Simulation summary

Within r2SCAN meta-GGA, Au₂ZnSb in R3̄m is found to have an interband ε2 (3 eV) of 6.6 and an interband ε2 (5 eV) of 4.8.
La₂AgC in Cmcm was studied in r2SCAN meta-GGA, where its interband ε2 (0.5 eV) equals 27, its interband ε2 (0.75 eV) equals 15, its interband ε2 (1 eV) equals 14, its interband ε2 (1.25 eV) equals 15, its interband ε2 (1.5 eV) equals 21 and its interband ε2 (2 eV) equals 22.